Compound, Symmetry, Case, Method, Result
ordered Pd2Ag2Al0.5Ga0.5, Cmmm, -, PBEsol, bulk modulus K 148 GPa
TaNi6Sn, P4/mmm, +2% (110) biaxial strain, HISS, volume per atom 12.4 Å3/atom